According to DFT-HSE06, a Si vacancy near the SiO$_{2}$/Si(110) interface (Si side of interface 1, 8.6 Å in, site bound to 4 Si) (remark: one site in one model) has a net magnetic moment (spin only) in charge state 0 of 0.00 μB and a smallest Si-Si interatomic distance across the vacant site (charge state 0) of 2.90 Å.
According to r2SCAN+rVV10, one Sn atom on free-standing graphene with a Stone-Wales defect (where it lands) has an atoms-in-molecules (AIM) charge on Sn of 0.77 e, a Hirshfeld atomic spin moment, Sn of 0.00 μB, a net magnetic moment (spin) of 0 μB and a d$_{min}$(Sn–C) of 2.29 Å.